LDA predicts that hexagonal Hf2N2Se [No. 194] (-1.6% (0001) biaxial strain) has a theoretical band gap of 0.48 eV.
r2SCAN predicts that potarite (PdHg) [P4/mmm] (+4.5% shear strain between [100] and [001]) has an average nearest-neighbor distance ⟨d_NN⟩ of 2.826 Å, a minimum distance from Hg to its nearest neighbors of 2.826 Å and a first-shell Hg bond distance (max.) of 3.057 Å.